First-principles data

LDA gives rhombohedral ordered Si<sub>0.5</sub>Ge<sub>0.5</sub> [R-3m] (ε_[0001] = +1%, uniaxial) an a of 3.895 Å, a c-axis length of 19.25 Å, a ρ<sub>calc</sub> of 3.967 g/cm^3, a nearest-neighbor distance averaged over all atoms of 2.368 Å, a shortest Si–X distance (X in the first shell) of 2.346 Å and a maximum distance from Si to its first-shell neighbors of 2.390 Å.

PW91 gives MoRu [P-6m2] a D(E) averaged from about 0.2 eV below to about 0.2 eV above E<sub>F</sub> of 0.935 states/eV per atom and a Fermi-surface average of v<sub>F</sub> of 4.946 10⁵ m/s.

revPBE+D3(BJ) gives CuPt-ordered InGaP2 [R3m] a cell volume per atom of 23 Å³ per atom.

GGA-PBE predicts that monoclinic lithium sulphate (ε = -3% along [010], all other strain components zero) has a nearest-neighbor distance averaged over all atoms of 1.613 Å, a shortest O–X distance (X in the first shell) of 1.487 Å and a maximum distance from O to its first-shell neighbors of 1.492 Å.